Calculations on HfRh in Pmma with HSEsol yield a computed bandgap of 0.00 eV. In experiments on HfRh (phase not stated), the band gap is 0 eV (a metal, no gap).